formula, space group, theory, result
YRe₄P₂, P4₂/mnm, DFT-r2SCAN, theoretical band gap 0.00 eV
Ir₂GaAl, P4/mmm, DFT-PBEsol, bulk modulus 248 GPa
MgAl₂Te₄, Fd3̄m, an estimate of the branch point (r²SCAN+rVV10), height of the branch point above the valence-band top 0.86 eV
"KF(100) with a PrCd(110) overlayer, lattice match 2", -, r²SCAN+rVV10, shortest distance across 2.53 Å; interface dipole 3.30 eV